First-principles data

Task: estimate the r2SCAN ΔSCF on r2SCAN+rVV10 geometries result for a C atom (bonded to 3 H and Al) of intact adsorbed AlMe3 on AlN(0001) with 75% F coverage relative to the top-layer Al sites (surface concentration Γ = 1.00 nm⁻²) (remark: not checked against measurements; the slab has an unscreened polarization field; a bond of the surface opens).
Answer: shift in C 1s binding energy from that of C bonded to 3 H and Al in gaseous trimethylaluminum (TMA) -0.26 eV, initial-state contribution to ΔEB(C 1s), referenced to the C site with one Al and 3 H neighbors in Al(CH3)3(g) 0.57 eV and ΔEFS(C 1s) vs. C(3 H, Al) in AlMe3(g) -0.83 eV

Task: estimate the HSE06 ΔSCF on r2SCAN+rVV10 geometries result for a C atom (bonded to 3 H and C; one of 6 alike) of intact adsorbed Al(NEt2)3 on α-cristobalite SiO2(101) with 4.9 single silanols per nm² (coverage 0.61 per nm²) (remark: not checked against measurements; at best metastable, as a reacted form is lower).
Answer: core-level C 1s binding-energy shift (relative to C bonded to 3 H and C in gaseous Al(NEt2)3) -0.21 eV